Computed values

Q: What does r²SCAN+rVV10 shifted to the HSE06 gap give for Bi₂SSe₂ (R3m)?
A: The calculated offset of the absorption onset above the band gap is 0.32 eV, the optical absorption edge at 10 μm⁻¹ (direct transitions only) is 2.09 eV, the linear absorption coefficient (direct transitions, 589 nm) is 11 per μm and the theoretical maximum power conversion efficiency of a 0.5 μm thick solar cell from direct absorption is 24.7 %.

Q: What does r²SCAN+rVV10 give for C₁₂H₁₆N₄NiO₄S (C2/c)?
A: The density of states effective mass for electrons is 4.0 m_0, the effective DOS Nc (T = 300 K) is 2e+20 per cm³, the spacing of the two lowest conduction bands in the spin channel of the CBM is 0.00 eV, the separation between the spin-up and spin-down conduction band minima is 0.70 eV, the effective mass of a hole (m*h) is 9.2 m_0 and the density-of-states mass md* for holes is 5.3 m_0.